Simulation summary

[HSE06@PBE] Ge1 N4 Pb2 Zr1 [No. 8]: calculated min. direct gap = 3.058 eV